Calculated properties

According to r2SCAN+rVV10, the band of the bend of OH bonded to Si (mixed with the rock of CH3 bonded to N; antisymmetric N-C stretch of CH3 bonded to N; the higher in wavenumber of 2 such; one mode per cell) at the reacting site before the step O-Hf(C5H5)(NMe2)2* → O-HfH(C5H5)(NMe2)* + MeN=CH2 (earlier: HfCp(NMe2)3 binds at O-H and loses NMe2 as HNMe2) on α-cristobalite SiO$_2$(101) with a single-silanol density of 4.9 nm⁻² (in-plane cell area of 1.6 nm²) (remark: such values missed their lab check in r2SCAN+rVV10) has a harmonic vibrational frequency of 1186 1/cm. According to r²SCAN, the La$_{\mathrm{Al}}$–Si$_{\mathrm{Al}}$ pair in alpha-alumina (charge -1, C1 symmetry, further mode above the host's phonon bands: the only one, largest on an O with 3 Al as neighbours) has a harmonic frequency of 945 1/cm. At the r²SCAN level, the Be$_{\mathrm{Ga}}$–F$_{\mathrm{N}}$ pair in wurtzite gallium nitride [No. 186] (charge +1, Cs symmetry, local vibrational mode: the 4th highest of 5, in a phonon gap) (remark: its lab check passed, but had no case like this) shows a harmonic frequency of 464 1/cm. According to rev-vdW-DF2, the band of the umbrella of CH3 bonded to C (mixed with the antisymmetric deformation of CH3 bonded to C; the higher in wavenumber of 2 such; one mode per cell) at the reacting site before the step Et* + H* → C2H6 (earlier: C2H6 dissociates at a bond to H) on clean Mo(110) (in-plane cell area of 1.1 nm²) (remark: such values missed their lab check in r2SCAN+rVV10) has a harmonic vibrational frequency of 1526 1/cm. At the rev-vdW-DF2 level, the band of the Si-N stretch of NH2 bonded to Hf and Si (one mode per cell) at the reacting site after the step N-H* + Hf(NMe2)4 → N-Hf(NMe2)3* + HNMe2 on β-Si$_3$N$_4$(0001) with 6.0 NH$_2$/nm² and 6.0 NH/nm² (in-plane cell area of 1.5 nm²) (remark: such values missed their lab check in r2SCAN+rVV10; the product may have lower forms) shows a harmonic vibrational frequency of 766 1/cm. At the RPBE at r2SCAN's lattice level, the B$_{\mathrm{Si}}$–Sc$_{\mathrm{Si}}$ pair in 4H-silicon carbide [No. 186] (4H polytype, charge -1, Cs symmetry, local vibrational mode: the 3rd highest of 4, in a phonon gap) (remark: its lab check passed, but had no case like this) shows a harmonic frequency of 710 1/cm. According to rev-vdW-DF2, the band of the bend of CH bonded to two C and Ru (mixed with the bend of CH bonded to two C and Ir; the 3rd highest in wavenumber of 6 such; 3 modes per cell) at the reacting site after the step RuCp2 → Ru(C5H5)* + C5H5* on Ir(111) + 1/4 ML O (fcc hollows, 2×2) (in-plane cell area of 1.0 nm²) (remark: such values missed their lab check in r2SCAN+rVV10; the product may have lower forms) has an intensity-weighted band center in the harmonic approximation of 1035 1/cm. According to r2SCAN+rVV10, the band of the bend of OH bonded to two Zn (mixed with the bend of OH bonded to Ga and In; the lower in wavenumber of 2 such; one mode per cell) at the reacting site before the step O-H* + O-SiH2(NEt2)* → (O)2SiH2* + HNEt2 (earlier: SiH2(NEt2)2 binds at O-H and loses NEt2 as HNEt2) on amorphous InGaZnO$_4$ surface with 6.9 OH groups per nm² (in-plane cell area of 1.2 nm²) (remark: such values missed their lab check in r2SCAN+rVV10; one small patch, and a learned potential made the glass) has a harmonic vibrational frequency of 702 1/cm and a harmonic freq. (deuterated, H → D) of 516 1/cm. At the GGA-PBEsol level, the band of the wag of GeH2 bonded to two Ge (one mode per cell) at the reacting site after the step Ge2H6(g) → Ge2H5* + H* (at the two atoms of one dimer (bare Ge and bare Ge)) on Si(001)-2×1 with adsorbed H on all spectator sites (in-plane cell area of 2.4 nm²) (remark: the product may have lower forms) shows a harmonic vibrational frequency of 577 1/cm. At the rev-vdW-DF2 level, the band of the O-H stretch of hydrogen-bonded OH bonded to two Hf (the lower in wavenumber of 2 such; one mode per cell) at the reacting site after the step N-H* + MoO2Cl2 → N-MoO2Cl* + HCl on monoclinic HfO$_2$(001) surface after amination, with 3.8 bridging NH$_2$ per nm² and 3.8 bridging OH per nm² (in-plane cell area of 1.1 nm²) (remark: such values missed their lab check in r2SCAN+rVV10; the product may have lower forms) shows a harmonic vibrational frequency of 2665 1/cm. At the HSE06 at r2SCAN's lattice level, the Al$_{\mathrm{Zn}}$–Na$_{\mathrm{Zn}}$ pair in wurtzite zinc oxide (charge 0, C1 symmetry, local vibrational mode: the 3rd highest of 7) (remark: its lab check passed, but had no case like this) shows a harmonic frequency of 682 1/cm. According to rev-vdW-DF2, the band of the symmetric Hf-Cl stretch of Cl bonded to Hf (one mode per cell) at the reacting site after the step HfCl4 → HfCl3* + Cl* on clean monoclinic WO$_3$(001) surface (in-plane cell area of 1.1 nm²) (remark: such values missed their lab check in r2SCAN+rVV10; the product may have lower forms; less sure, as it couples to atoms that were held) has a harmonic vibrational frequency of 382 1/cm. According to r2SCAN+rVV10, the band of the antisymmetric deformation of CH3 bonded to Si (mixed with the umbrella of CH3 bonded to N; 6 modes per cell) at the reacting site after the step SiMe3(NMe2) → SiMe3* + NMe2* on bare Cu(110) (1.1 nm² cell) (remark: such values missed their lab check in r2SCAN+rVV10; the product may have lower forms) has an intensity-weighted band center in the harmonic approximation of 1430 1/cm and a harmonic freq. (deuterated, H → D) of 1034 1/cm. According to RPBE at r2SCAN's lattice, the point defect C$_{\mathrm{i}}$ in cubic diamond (carbon) (charge +1, D2 but nearly D2d symmetry, local vibrational mode: the highest of 2, mainly a stretch of C-C) has a harmonic frequency of 1869 1/cm. At the r2SCAN+rVV10 level, a gain peak (mostly the antisymmetric C-H stretch of CH3 bonded to N; the 2nd highest in wavenumber of 4 such) in the infrared difference spectrum (after less before, reacting groups only, field normal to the surface, 20 cm-1 line width) of the step Hf(NMe2)4 → Hf(NMe2)3* + NMe2* on bare AlN(10-10) surface (in-plane cell area of 0.9 nm²) (remark: the product may have lower forms) shows a harmonic vibrational frequency of 3017 1/cm. According to rev-vdW-DF2, the band of the antisymmetric N-C stretch of CH3 bonded to N (3 modes per cell) at the reacting site after the step O-H* + Hf(NMe2)4 → O-Hf(NMe2)3* + HNMe2 on Ge(100)-(2×1), with one OH and one H on each dimer, and every OH on the same side of the row (1.3 nm² cell) (remark: the product may have lower forms) has an intensity-weighted band center in the harmonic approximation of 1145 1/cm. According to PBEsol at r2SCAN's lattice, the point defect Li$_{\mathrm{In}}$ in zinc blende indium phosphide (charge -2, Td symmetry, local vibrational mode: the 2nd highest of 3, mostly of atoms other than the defect's Li, in a phonon gap) (remark: its lab check passed, but had no case like this) has a harmonic vibrational frequency (64-site supercell, single k-point) of 257 1/cm. At the r²SCAN level, Si on Ga's site next to Te on P's site in zinc-blende GaP [F-43m] (charge 0, C3v symmetry, local vibrational mode: the 2nd highest of 3, mostly of atoms other than the defect's Si, 2-fold degenerate, in a phonon gap) (remark: its lab check passed, but had no case like this) shows a harmonic frequency of 320 1/cm, a harmonic vibrational frequency (64-site supercell, single k-point) of 322 1/cm and an ω$_{harm}$ (defect ²⁸Si → ³⁰Si) of 320 1/cm. At the r²SCAN level, the V$_{\mathrm{Se}}$–H$_{\mathrm{i}}$ pair in 2H-tungsten diselenide (2H polytype, at the measured lattice, charge 0, Cs symmetry, local vibrational mode: the 2nd highest of 3, an asymmetric W-H-W stretch) shows a harmonic frequency of 1169 1/cm and a harmonic vibrational frequency of the deuterated defect (H → D) of 829 1/cm. According to HSE06 at r2SCAN's lattice, Hf on Zr's site next to Si on Zr's site in monoclinic ZrO2 [P21/c] (charge 0, C1 symmetry, local vibrational mode: the 2nd highest of 3) (remark: its lab check passed, but had no case like this; the structure may be metastable in r2SCAN; may lie within the host's longitudinal optical band) has a harmonic frequency of 866 1/cm. According to HSE06 at r2SCAN's lattice, the Mg$_{\mathrm{Ti}}$–H$_{\mathrm{i}}$ pair in tetragonal strontium titanate [No. 140] (charge -1, Cs symmetry, local vibrational mode: the 2nd highest of 3, a bend or wag of H across its bond to O) (remark: the perfect host has unstable modes in r2SCAN) has a harmonic frequency of 995 1/cm. According to PBEsol at r2SCAN's lattice, the Si$_{\mathrm{As}}$–Te$_{\mathrm{As}}$ pair in zinc blende gallium arsenide [No. 216] (charge 0, Cs symmetry, local vibrational mode: the 3rd highest of 3, mainly a stretch of Ga-Si) has a harmonic vibrational frequency (64-site supercell, single k-point) of 369 1/cm. At the GGA-PBEsol level, the band of the antisymmetric N-C stretch of CH3 bonded to N (mixed with the rock of CH3 bonded to N; one mode per cell) at the reacting site after the step SiMe3(NMe2) → SiMe3* + NMe2* on bare Au(111) (1.2 nm² cell) (remark: such values missed their lab check in r2SCAN+rVV10; the real surface's full reconstruction is left out; the product may have lower forms) shows a harmonic vibrational frequency of 1142 1/cm. According to rev-vdW-DF2, the band of the symmetric C-H stretch of CH3 bonded to C (2 modes per cell) at the reacting site after the step ZnEt* → Zn* + Et* (earlier: ZnEt2 dissociates at its bond to Et) on bare Ru(0001) (1.0 nm² cell) (remark: such values missed their lab check in r2SCAN+rVV10; the product may have lower forms) has an intensity-weighted band center in the harmonic approximation of 2900 1/cm. At the r2SCAN+rVV10 level, the band of the O-H stretch of OH bonded to three La (the lower in wavenumber of 2 such; one mode per cell) at the reacting site before the step O-H* + MoO2Cl2 → O-MoO2Cl* + HCl on hydroxyl-terminated hexagonal La$_2$O$_3$(0001) with a surface OH density of 10.0 nm⁻² (in-plane cell area of 1.2 nm²) (remark: such values missed their lab check in r2SCAN+rVV10; one of several forms of this termination) shows a harmonic vibrational frequency of 3765 1/cm, an anharmonic frequency (Morse estimate) of 3577 1/cm and a harmonic freq. (deuterated, H → D) of 2740 1/cm. According to r2SCAN+rVV10, a gain peak (mostly the rock of CH3 bonded to N; the 2nd highest in wavenumber of 3 such) in the infrared difference spectrum (after less before, reacting groups only, field normal to the surface, 20 cm-1 line width) of the step Hf(NMe2)4 → Hf(NMe2)3* + NMe2* on clean Al(111) (in-plane cell area of 1.1 nm²) (remark: such values missed their lab check in r2SCAN+rVV10; the product may have lower forms) has a harmonic vibrational frequency of 1142 1/cm. According to RPBE at r2SCAN's lattice, N on O's site next to N on O's site in bixbyite In2O3 [Ia-3] (charge +2, C2 symmetry, local vibrational mode: the only one, mainly a stretch of N-N) (remark: its lab check passed, but had no case like this) has a harmonic frequency of 1328 1/cm. At the PBEsol at r2SCAN's lattice level, the Be$_{\mathrm{Ga}}$–Te$_{\mathrm{As}}$ pair in CuAu-I ordered InGaAs$_2$ (In and Ga in alternate (001) planes (the real alloy is mostly random), charge 0, Cs symmetry, local vibrational mode: the 2nd highest of 3) shows a harmonic vibrational frequency (64-site supercell, single k-point) of 451 1/cm. According to r2SCAN+rVV10, a gain peak (mostly the umbrella of CH3 bonded to Si) in the infrared difference spectrum (after less before, reacting groups only, field normal to the surface, 20 cm-1 line width) of the step SiMe3(NMe2) → SiMe3* + NMe2* on bare β-Ga2O3(010) (1.4 nm² cell) (remark: such values missed their lab check in r2SCAN+rVV10; the product may have lower forms) has a harmonic vibrational frequency of 1272 1/cm. According to r²SCAN, C on As's site next to Te on As's site in zinc-blende AlAs [F-43m] (charge 0, Cs symmetry, local vibrational mode: the 3rd highest of 13 found about its light atoms, mainly a stretch of Al-C) (remark: further local modes may be missing) has a harmonic frequency of 607 1/cm, a harmonic vibrational frequency (64-site supercell, single k-point) of 609 1/cm and a harmonic vibrational wavenumber after ¹²C → ¹³C isotopic substitution of the defect's C of 587 1/cm. According to r²SCAN, the Si$_{\mathrm{Sb}}$–Te$_{\mathrm{Sb}}$ pair in zinc blende gallium antimonide [No. 216] (charge 0, Cs symmetry, local vibrational mode: the 3rd highest of 3) has a harmonic frequency of 345 1/cm, a harmonic vibrational frequency (64-site supercell, single k-point) of 343 1/cm and an ω$_{harm}$ (defect ²⁸Si → ³⁰Si) of 336 1/cm. At the HSE06 at r2SCAN's lattice level, Y on Zr's site next to interstitial H in ZrSiO4 [I41/amd] (charge 0, C1 symmetry, local vibrational mode: the highest of 4, mainly a stretch of O-H) (remark: the structure may be metastable in r2SCAN; rough, as the stretch pulls hard on its neighbours) shows a harmonic frequency of 3320 1/cm.